Crystal; Space group; System; Method; Remark; Result
CdHg2S3; Cc; (010) surface, 18.6 Å film; DFT-PBEsol; -; conduction band minimum below the vacuum level 5.11 eV
CdHg2S2Se; Cmc21, No. 36; Cl on the Se site, 1/6 substitution; SCAN+rVV10; doubtful: it includes the strain energy of another functional's geometry; substitution energy -0.29 eV
VWRh6; P-6m2, No. 187; neutral C interstitial, 24-atom supercell; DFT-PBEsol; -; DOS near E_F (about ±0.4 eV) 0.744 states/eV per atom
Zr2TiGa2; P4/mbm, No. 127; -; PET-OMat-S (machine-learned potential); -; lowest optical-branch frequency at the BZ center (negative for an imaginary mode) 88.84 cm^-1
Cu2Cr3SbS8; R-3m, No. 166; neutral Cu vacancy, 28-atom supercell; DFT-r2SCAN; -; "DOS near E_F (about ±0.4 eV) 0.345 states/eV per atom; spin polarisation in the vicinity of the Fermi level 46.99 %; M_tot per cell 16.99 μB; largest local spin magnetic moment μ_spin 2.851 μB"
FeNi6Ge; P4/mmm; neutral Ge-on-Ni antisite (next to 4 Ge and 8 Ni), 32-atom cell, from the pure elements; DFT-PBEsol; -; E_f 0.65 eV
Cd2SiF8; C2/m, No. 12; -; DFT-r2SCAN; -; CBM effective mass 0.52 m_0
La2Rh2Au; P4/mbm, No. 127; -; DFT-r2SCAN; -; DOS near E_F (about ±0.4 eV) 0.577 states/eV per atom
La2Ni3P4; P-4m2, No. 115; neutral P vacancy (3-fold site), relative to the pure elements, supercell of 36 atoms; DFT (LDA); doubtful: it includes the strain energy of another functional's geometry; E_f 2.31 eV
MgAu8Ga2; C2/m; (100) surface, 14.2 Å film; DFT-PBEsol; -; DOS near E_F (about ±0.2 eV) 0.271 states/eV per atom
Cd2HgSeTe2; Cm; (010) surface, 9.0 Å film; DFT (LDA); doubtful: it includes the strain energy of another functional's geometry; surface energy γ 0.32 J m⁻²
A-site-ordered perovskite LaRu4Cu3O12; -; P on the O site, 1/24 substitution; r²SCAN+rVV10; -; substitution energy 3.17 eV
WRu3Si2(110) surface; P4/mmm, No. 123; thickness t = 8.1 Å; rev-vdW-DF2; doubtful; DOS near E_F (about ±0.2 eV) 0.522 states/eV per atom
Zr2SnS2Se4; Cm, No. 8; -; r²SCAN+D3(BJ); -; "lattice constant a 6.495 Å; cell parameter along the b axis 3.756 Å; c lattice constant 18.22 Å; density 5.089 g/cm3; mean nearest-neighbor separation 2.640 Å; mean separation ⟨d⟩ between zirconium and its 6 closest neighbors 2.657 Å"
ScZrIn(100) surface; I4mm, No. 107; thickness t = 4.9 Å; DFT-HSE06; doubtful: it includes the strain energy of another functional's geometry; surface energy γ 1.61 J m⁻²
KH3O2; P21/c, No. 14; -; optB88-vdW; -; "calculated widest DOS gap near the Fermi level E_F 4.520 eV; calculated energy of the lowest unoccupied state relative to the highest occupied state 4.520 eV"
CaZnAl; C2/m, No. 12; Cd on the Zn site, 1/12 substitution; DFT-r2SCAN; -; "lattice constant a 9.626 Å; cell parameter along the b axis 5.580 Å; c lattice constant 5.608 Å; average distance from the impurity site to the 6 nearest atoms 2.860 Å; relative change in mean atomic volume 1.125 %"
kesterite Cu2ZnSnS4; -; C on the S site, 1/16 substitution; r²SCAN+rVV10; -; "calculated widest DOS gap near the Fermi level E_F 0.331 eV; calculated energy of the lowest unoccupied state relative to the highest occupied state 0.000 eV"
CaPdP; Amm2; -; DFT-r2SCAN; doubtful: the k-mesh, or the interpolation on it, may be too coarse; lattice constant a 4.145 Å
Mo2S3Te; Pmc21, No. 26; -; rVV10; -; "orientationally averaged effective hole mass (harmonic average) 1.011 m_0; G_Hill 31.70 GPa; Hill Young's modulus E_H 78.60 GPa; VRH Poisson's ratio 0.240"
PH4Br; P4/nmm, No. 129; -; HISS; -; calculated energy gap 5.85 eV
SrMg4Ge3; P4/mmm, No. 123; -; DFT-r2SCAN; -; "lattice constant a 4.538 Å; c lattice constant 8.775 Å"
double perovskite Cs2AgAuCl6; I4/mmm, No. 139; -; AM05; -; orientationally averaged effective hole mass (harmonic average) 0.490 m_0
In4AlPSb4; I-4m2, No. 119; -; PET-OMat-S (machine-learned potential); -; cell volume per atom 33.1 A^3/atom